Simulation summary

* hydrogen ingress at the Al/Ru-terminated (110) face of RuAl, hydrogen at 1.3 atoms per nm², moving from its lowest energy minimum at depths up to 2.15 Å to its lowest at depths of 2.15 to 4.3 Å: r2SCAN+rVV10 on rescaled rev-vdW-DF2 geometries (remark: not checked against measurements; the slab may have a lower magnetic state) overall activation energy (no ZPE) 0.23 eV
* isolated Co adatom at the A step of stepped Ir(111) (square microfacet): DFT (PBEsol) (remark: the same calculation in r2SCAN+rVV10 missed its lab check on barriers) terrace hopping barrier, upper terrace 0.295 eV, barrier to adatom hopping along the ascending step edge, on the lower terrace side 0.983 eV, step-down diffusion barrier via the hopping mechanism, relative to the upper-edge site 0.451 eV, EES (hopping), descent saddle relative to terrace saddle 0.053 eV, step-descent barrier by exchange, from the upper step edge 0.947 eV, ESB for descent by exchange (descent transition state relative to terrace transition state) 0.550 eV
* the reaction SiF4* → SiF3* + F* on Si-terminated Mo3Si(110) precovered with 14.8 F per nm², 1.35 nm² cell: harmonic transition-state theory on optB88-vdW//rev-vdW-DF2 (remark: the same calculation in rev-vdW-DF2 missed its lab check on clean surfaces' barriers; the surface itself rearranges; the layer rearranges into a lower form than its reference; the layer has a lower arrangement that the search missed; the barrier may be too high, as the path starts above the reactants' lowest state; counts from the reactant's rearranged layer; the top may be too high, as its layer is in a higher form than the reactant's; may include a further rebuilding of the surface) decadic logarithm of the forward rate coefficient in s⁻¹ at 200 °C -16.0, decadic logarithm of the forward rate coefficient in s⁻¹ at 300 °C -11.3, decadic logarithm of the forward rate coefficient in s⁻¹ at 400 °C -8.0
* α-Al2O3 (space group R-3c, #167), silicon dopant on an aluminum site adjacent to a silicon dopant on an aluminum site (Si_Al–Si_Al), charge +1, spin 1/2, about C1 symmetry, nucleus: Si with 3 O at 1.70 to 1.73 Å, part of the defect and with the most spin: HSE06 hybrid DFT (remark: this charge is never the stable one; the isotropic part lacks core polarization) ²⁹Si A-tensor principal component of least magnitude -2337 MHz, ²⁹Si principal hyperfine coupling constant (intermediate in magnitude) -2339 MHz, ²⁹Si principal hyperfine coupling constant of largest magnitude -2485 MHz
* a-Al2O3 on a-SiO2, Si atom (bonded to 3 O at 1.58 to 1.62 Å and 1 F at 1.70 Å; bonded to the added F; 0.2 Å into the amorphous Al2O3 from the interface) at an O vacancy with added 2 F (charge 0; 0.2 Å into the amorphous Al2O3 from the interface) in a stack: r2SCAN ΔSCF on HSE06 geometries (remark: atoms' shifts narrowly missed their lab check; one small model of the interface; the frozen core made Si's shifts 12% too large in test molecules; includes this model's interface dipole) ΔEB(Si 2p) referenced to the average line position inside the a-SiO2 layer without the defect 0.50 eV
* pristine bixbyite In2O3(111), etch step *InBr2 + HBr(g) → *InBr2-Br + H (on 1 Br), where Br is shared with In (HBr splitting its H-Br bond; once the site has reacted with 2 HBr), 1.78 nm² surface cell: r2SCAN+rVV10 (remark: the reference surface relaxed to a lower form; the site starts with other ligands than the equation's; charges from the smooth valence density) partial charge (Bader) on the reacting oxygen at the transition state -1.27 e, partial charge (Bader) on the reacting indium at the transition state 1.89 e, partial charge (Bader) on the reacting bromine at the transition state -0.39 e, partial charge (Bader) on the reacting hydrogen at the transition state 0.27 e
* a-W60Si15N25, melt-quenched, static structure: LDA + Kubo-Greenwood on PBEsol geometries (remark: the same calculation in r2SCAN missed its lab check on glasses; quenched so fast that a real film may be bonded otherwise; a learned potential made the glass) residual resistivity 181 uOhm cm
* Si, gallium on a lattice site adjacent to an interstitial chromium atom (Ga_Si–Cr_i), charge +1, spin 2, about Cs symmetry, nucleus: Si with 4 Si at 2.33 to 2.41 Å and 1 Cr at 2.54 Å, 2.54 Å from the atom with the most spin: HSE06 hybrid DFT spin density integrated over the atom's Voronoi cell 0.051 electrons, PAW-sphere s spin population of the atom -0.004 electrons, local p-channel spin population (PAW-sphere projection) 0.004 electrons, d-orbital spin population in the atom's PAW sphere 0.008 electrons
* WSe2, recoiling Se atom, 2H stacking, PKA with 3 bonded W, 150-atom cell, 0 K, lattice from r2SCAN+rVV10, launched along [0.8 -1 0.2 -0.14] (60° from a bonded neighbour), path 1.5 Å from the Se atom 3.0 Å in front, one trajectory with 15.7 eV recoil energy: r2SCAN molecular dynamics (remark: may be off, as a trajectory didn't conserve energy well) primary knock-on atom (PKA) kinetic energy Ek at a simulation time of 697.46 fs 0.06 eV, primary knock-on atom (PKA) kinetic energy Ek at a simulation time of 1042.46 fs 0.03 eV
* hydroxylated α-cristobalite SiO2(101) (single silanols, 4.9 OH/nm²), band of the O-H stretch of hydrogen-bonded OH bonded to Si (one mode per cell) at the reacting site before the step O-Ru(C5H5)* + HCOOH → O-Ru(O2CH)* + CpH (earlier: RuCp2 binds at O-H and loses Cp as CpH), cell area 1.6 nm²: rev-vdW-DF2 (remark: not checked against measurements) out-of-plane IR intensity per cell 23 km/mol
* bare zinc-blende ZnS(110), C atom (bonded to O and 2 C; one of 2 alike) of intact adsorbed acetylacetone (enol), coverage 0.82 per nm²: r2SCAN ΔSCF on r2SCAN+rVV10 geometries (remark: not checked against measurements) initial-state part of the C 1s shift (relative to C bonded to O and 2 C in gaseous Hacac, C-O 1.25 Å, C-C 1.43 to 1.50 Å) 1.78 eV
* gaseous 1-C4H8, name: 1-butene: G0W0@ωB97X-D3(BJ)//ωB97X-D3(BJ) binding energy of the occupied level numbered 1 from the HOMO, degenerate sets counted once 9.9 eV, binding energy of the occupied level numbered 2 from the HOMO, degenerate sets counted once 12.2 eV, binding energy of the occupied level numbered 3 from the HOMO, degenerate sets counted once 12.7 eV, binding energy of the occupied level numbered 4 from the HOMO, degenerate sets counted once 13.0 eV, binding energy of the occupied level numbered 5 from the HOMO, degenerate sets counted once 13.9 eV, binding energy of the occupied level numbered 6 from the HOMO, degenerate sets counted once 14.8 eV